Computed values

r2SCAN gives Fe<sub>2</sub>MoTa<sub>3</sub> [P4/mmm] a mean Bader basin volume (Ta) of 15.0 Å³, a mean Bader basin volume (Mo) of 17.0 Å³ and a mean Bader basin volume (Fe) of 14.4 Å³.
r2SCAN predicts that Ir<sub>2</sub>NiRh [Pmm2] has a mean Bader basin volume (Ni) of 10.0 Å³, a mean Bader basin volume (Rh) of 13.5 Å³ and a mean Bader basin volume (Ir) of 14.7 Å³.